At the DFT (r2SCAN) level, Ru substituting for Al at the (211) twin boundary in θ-CuAl2 (substituting for Al 0.9 Å from the boundary plane, one solute atom per 0.74 nm²) (remark: not checked against measurements) shows a segregation energy from a substitutional site in bulk CuAl2 (negative if bound) of -0.60 eV.